Simulation summary

1. orthorhombic Fe3Ni2 [Immm], (001)-oriented surface, 13.1 Å film: MEAM (force field) surface energy 2.19 J/m2
2. vanadium aluminum carbide MAX phase [P6_3/mmc], substitutional tin on the aluminum site, 1 in 8: r²SCAN substitution energy 0.82 eV
3. trigonal Ga3AsSb2 [P3m1], substitutional germanium on the gallium site (next to 4 Sb), 1 in 12: SevenNet-l3i5 (machine-learned potential) substitution energy 0.74 eV
4. ilmenite NaSbO3 [R-3], neutral Na vacancy, 40-atom cell: PBEsol net spin moment of the cell 0.999 μB, largest spin moment on one atom 0.085 μB
5. iron pyrite (FeS2), substitutional manganese on the iron site, 1 in 8: PBE substitution energy 0.24 eV
6. rock-salt titanium nitride, neutral nitrogen monovacancy, 32-atom cell: PW91 density of states within about 0.4 eV of the Fermi level 0.415 states/eV per atom
7. Sc2InGaO6 [R3]: r²SCAN (remark: doubtful) hole mass (harmonic mean over directions) 2.266 m_e
8. Ti3AlC2 [P63/mmc], V substituting for Ti (3-fold site), 1 in 24: r2SCAN+rVV10 density of states within about 0.4 eV of the Fermi level 0.297 states/eV per atom